Simulation summary

At the HSE06+rVV10 on r²SCAN+rVV10 geometries level, Al adatom on a free-standing 1H-WS<sub>2</sub> monolayer with a nearest-neighbour S divacancy in the top layer (remark: not checked against measurements; assumes that the spin changes freely) shows a penetration barrier from above, relative to the landing site of 3.32 eV and an E<sub>a</sub> for penetration of the sheet from below, from the landing site of 2.66 eV.
According to PBE0-D3(BJ), the gas-phase reaction RuHI2 → RuI + HI (remark: not checked against measurements; spin-orbit coupling is treated only roughly) has a ΔH<sub>rxn</sub> at 298 K of 215.3 kJ/mol and a ΔrS(298 K, 1 bar) of 123 J/(mol K).